- isolated slab with 6 metal-atom layers built from bulk P21/c HfO₂ in the (111) orientation, bare, doped with 2 La for Hf and 1 O vacancy per 49 Å² cell, dopants in the second cation layer: one-shot HSE06 on r²SCAN+rVV10 orbitals and geometries (remark: the same calculation in r2SCAN+rVV10 missed its lab check) segregation energy relative to the film center (negative if favorable) -0.741 eV per La
- a free-standing (111) film of 6 cation layers cut from polar orthorhombic (Pca21) ZrO2, polar axis c, with 1 × (OH⁻ added on the positive face and H⁺ added on the negative face), doped with 2 La for Zr and 1 O vacancy per 46 Å² cell, dopants in the outermost cation layer at the polarization's negative face: PBEsol on r²SCAN+rVV10 geometries (remark: the same calculation in r2SCAN+rVV10 missed its lab check; includes a lasting rearrangement of the host; the doped film is only metastable with the dopants in the middle) segregation energy relative to the film center (negative if favorable) -0.991 eV per La